First-principles data

compound & symmetry & theory & remark & TiRhPtPd–TiRhPtCu mixing energy (Pmmm endmembers as reference) [meV atom⁻¹] \\
\hline
Ti3Rh3Pt3CuPd2 & P-1 & SCAN+rVV10 & doubtful: it includes the strain energy of another functional's geometry & 0.582 \\